Simulation summary

(101) surface of α-cristobalite SiO2 with a single-silanol density of 4.9 nm⁻², surface Si atom (bonded to 4 O, and to C of the adsorbate; 1.6 Å below the adsorbate-free surface's top heavy atom) beside intact adsorbed CH2, adsorbed at a surface density of 0.61 × 10¹⁴ per cm² / r2SCAN+rVV10 (remark: at best metastable, as a reacted form is lower) / shortest bond length Si-O 1.67 Å / longest bond length Si-O 1.73 Å / bond length Si-C (to the adsorbate) 2.01 Å